First-principles data

clean ruthenium (0001) versus OH-terminated amorphous Al2O3 (7.2 OH/nm²), initial uptake of tricarbonyl(trimethylenemethane)ruthenium with no inhibitor, 10 Pa precursor partial pressure by transition-state theory on r2SCAN+rVV10 (no better than guessing on published processes) (remark: this method missed its lab check on sticking probabilities; first steps on ideal surfaces, not a film's selectivity; one patch of a glass that a learned potential made; the limits are for a further step that takes 1 s or no time; the slab has a lower form; this approach missed its lab check on selectivity; uptake on Ru(0001) may be too high) => lower limit of log10 of the uptake rate on Ru(0001) over that on Al2O3 (150 °C) 8.6, lower limit of log10 of the uptake rate on Ru(0001) over that on Al2O3 (250 °C) 8.0, lower limit of log10 of the uptake rate on Ru(0001) over that on Al2O3 (350 °C) 7.6, upper limit of log10 of the uptake rate on Ru(0001) over that on Al2O3 (150 °C) 10.9, upper limit of log10 of the uptake rate on Ru(0001) over that on Al2O3 (250 °C) 10.0, upper limit of log10 of the uptake rate on Ru(0001) over that on Al2O3 (350 °C) 10.6